Computed values

Formula & Space group & System & Functional & Remark & Result \\
\hline
4H-carborundum & - & boron-magnesium pair (B_Si–Mg_Si), both on k sites of Si, spin moment 1 μB in charge state -2 and 0 μB in charge state -3, metastable in charge state -3 & DFT (r2SCAN) & the pair isn't bound at some charges; such barriers missed their lab check, and real ones can be far lower & classical electron capture barrier at charge -2 from the configuration coordinate diagram 0.10 eV; Marcus activation energy for electron capture by the defect in charge state -2 0.13 eV; Marcus barrier for hole capture in charge state -3 1.33 eV \\
monoclinic ZrO2 & P21/c & Se on O's site, on the O site with 3 Zr neighbours at a mean 2.09 Å, net spin 0 μB at charge +4 and 1 μB at charge +3, in a metastable form at charge +4 & hybrid DFT (HSE06) & it has rearranged away from the named sites; one charge is never the lowest (negative U); the host also self-traps holes; such barriers missed their lab check, and real ones can be far lower & classical thermal barrier for hole capture from the 1D configuration-coordinate model, starting charge state +3 0.00 eV; Marcus barrier for hole capture in charge state +3 0.02 eV \\
wurtzite aluminium nitride & - & phosphorus-on-nitrogen substitution (P_N), spin magnetic moments of 0 and 1 μB in charge states +2 and +1, respectively, metastable in charge state +2 & hybrid DFT (HSE06) & a lower electronic state was found; one vibration describes it poorly; such barriers missed their lab check, and real ones can be far lower & classical electron capture barrier at charge +2 from the configuration coordinate diagram 1.87 eV; classical thermal barrier for hole capture from the 1D configuration-coordinate model, starting charge state +1 0.29 eV \\
α-aluminium oxide & R-3c & carbon-on-aluminum substitution (C_Al), μ_tot(q = +1) = 0 μB, μ_tot(q = 0) = 1 μB & DFT (r2SCAN) & such barriers missed their lab check, and real ones can be far lower & classical electron capture barrier at charge +1 from the configuration coordinate diagram 0.61 eV; Marcus activation energy for electron capture by the defect in charge state +1 0.25 eV; classical thermal barrier for hole capture from the 1D configuration-coordinate model, starting charge state 0 0.56 eV; Marcus barrier for hole capture in charge state 0 0.44 eV \\